AM05 predicts that VWN2 (space group P4/mmm) (at the lattice parameters of ZrVN2) (remark: doubtful) has a spin polarisation near the Fermi level of 27.47 % and a largest spin moment on one atom of 1.084 μB.
vdW-DF2 gives SnCuO3 (space group Pca21) (remark: doubtful: it includes the strain energy of another functional's geometry) a formation energy of -1.1 eV/atom.